Within DFT-LDA, a neutral Sb vacancy defect (site 2 of 2) in GeSb₂S₄ in R3m (28-atom cell, chemical potentials of the pure elements) (remark: doubtful: it includes the strain energy of another functional's geometry) is found to have a formation energy E_f of 1.53 eV.
Nb₂AsP in Imm2 was studied in WC (remark: doubtful: it includes the strain energy of another functional's geometry), where its enthalpy of formation equals -0.90 eV atom⁻¹.
As measured, bulk ZnTiO3 (R-3) has a band gap of 3.06 eV. The (010) surface plane of ZnTiO₃ (zinc metatitanate) in Pna2₁ (t_film = 7.6 Å) was studied in HSE06 hybrid DFT, where its calculated Eg (direct) equals 4.587 eV.
InGaSbBi in R3m was studied in PBE+D3 (remark: doubtful: it includes the strain energy of another functional's geometry), where its enthalpy of formation equals 0.00 eV atom⁻¹.
Within DFT (PBEsol), HfTi₃N₄ in R-3m is found to have a lattice parameter along the a axis of 3.036 Å and a c of 29.57 Å.
Within DFT (PBE), the (100) surface plane of WMo in Cmmm (t_film = 11.1 Å) is found to have an E_vac − EF of 4.01 eV.
TaNb in Pm-3m was studied in MACE-MPA-0 (machine-learned potential), where its volume per atom equals 18.3 Å³ per atom.
Within DFT-LDA, a two-dimensional crystal of GeSb₂Se₄ in R3m (2-layer) is found to have an energy of cleavage of 0.48 J/m².
Within r2SCAN meta-GGA, the (111) surface plane of C (carbon) in Fd-3m (H-terminated 8.2 Å slab) is found to have an electron affinity (EA) of 0.48 eV.
Within r2SCAN meta-GGA, the (001) surface plane of Ta₄InTe₄Se₄ in F-43m (t_film = 16.5 Å) is found to have a nearest-neighbor distance averaged over all atoms of 2.610 Å, a vertical distance between the film's topmost and bottommost nuclei of 14.58 Å and a shortest nearest-neighbor distance of 2.461 Å.
A two-dimensional crystal of PbTl₂GeTe₂ in R3m (2-layer) was studied in PBE+D3(BJ), where its energy of cleavage equals 0.39 J/m².
Within MEAM (force field), the (110) surface plane of TiN (titanium nitride) (t_film = 7.5 Å) is found to have a surface energy per unit area of 3.27 J/m².
A Cd-for-Ga substitution (site 2 of 3) in InGa₃O₆ in R3 (on 1 of 12 sublattice sites) was studied in DFT-LDA, where its lattice parameter along the a axis equals 5.123 Å, its c equals 13.72 Å, its average bond length at the dopant site (6 nearest neighbors) equals 2.206 Å and its ΔV/V (per-atom volumes) equals 2.545 %.
Within DFT (PBEsol), the (100) surface of Ti2GeSi3 in C2 (4.2 Å film) is found to have a surface energy per unit area of 1.75 J/m².
The (010) surface of Hf3Zr3SiC2N3 in Cm (5.0 Å film) was studied in r2SCAN meta-GGA, where its calculated band gap Eg equals 0.00 eV.
The (11-20) surface plane of InAlO₃ in R3c (t_film = 10.3 Å) was studied in vdW-DF-cx (remark: doubtful: it includes the strain energy of another functional's geometry), where its surface energy per unit area equals 1.65 J/m².
Within DFT (PBEsol), an Au-for-Ni substitution in HfNi₂Si₂ in I4/mmm (on 1 of 10 sublattice sites) is found to have a lattice parameter along the a axis of 3.735 Å, a c of 9.716 Å, an average bond length at the dopant site (4 nearest neighbors) of 2.400 Å and a ΔV/V (per-atom volumes) of 2.522 %.
Within WC, N substituting for C (next to 3 Nb and 3 Ta) in Ta2NbC3 in P-3m1 (1 in 12) (remark: doubtful: it includes the strain energy of another functional's geometry) is found to have an energy of substitution of -1.42 eV.
Within DFT (PBEsol), Al3InGa2P3As3 in Cm is found to have a conduction-band effective mass of 0.11 m_0.
Within DFT (PBE), HfZrO₄ (HZO) in C2/m is found to have a volume per atom of 14.5 Å³ per atom.
Within SevenNet-l3i5 (machine-learned potential), ScZnAlO4 in Cm is found to have a volume per atom of 11.7 Å³ per atom.
GeSb₂SeTe₃ in R3m was studied in rev-vdW-DF2, where its volume per atom equals 29.7 Å³ per atom.
A neutral Ti vacancy (next to 6 N) in Ti2VCN2 in P3m1 (24-atom cell, from the pure elements) was studied in r2SCAN meta-GGA (remark: doubtful: it includes the strain energy of another functional's geometry), where its formation energy E_f equals 3.36 eV.
Within DFT-LDA, the (111) surface plane of L12 Pt₃Zn (t_film = 8.9 Å) is found to have a density of states N(E) averaged over approximately EF ± 0.2 eV of 0.887 states/eV per atom.